## Al(CH3)3* + MoCl5* → Al(CH3)3Cl* + MoCl4* on Mo(111)
harmonic transition-state theory on RPBE//rev-vdW-DF2 results
remark: only an estimate, as no saddle converged; further bonds break past the saddle
common logarithm of the rate constant of the forward reaction in s⁻¹ per site, at 200 °C and unit coverages: 6.0
common logarithm of the rate constant of the forward reaction in s⁻¹ per site, at 300 °C and unit coverages: 7.0
common logarithm of the rate constant of the forward reaction in s⁻¹ per site, at 400 °C and unit coverages: 7.6
log10 of the reverse reaction rate per site in s⁻¹ at unit coverages and 300 °C: 12.1

## CC(O)CC(O)O(a) → OC(O)CCO(a) + C(a) on the iridium (100) surface
harmonic transition-state theory on r2SCAN+rVV10//rev-vdW-DF2 results
remark: the same calculation in rev-vdW-DF2 missed its lab check on barriers
log10 k_fwd (s⁻¹) at 200 °C: 3.6
log10 k_fwd (s⁻¹) at 300 °C: 5.4
log10 k_fwd (s⁻¹) at 400 °C: 6.6
log10 of the reverse reaction rate per site in s⁻¹ at unit coverages and 300 °C: 1.1